Within r²SCAN with HSE06 band edges, aluminum nitride (000-1) covered by ScGa3 (remark: this method failed its lab check) is found to have an electron barrier of 2.36 eV and a hole barrier of 3.25 eV.

I4/mmm In(001) on P-31m CaSb2O6(10-12) was studied in r²SCAN+rVV10 with HSE06 band edges (remark: this method failed a lab check: a barrier's change between two metals on one substrate), where its electron barrier equals 0.50 eV and its hole barrier equals 4.31 eV.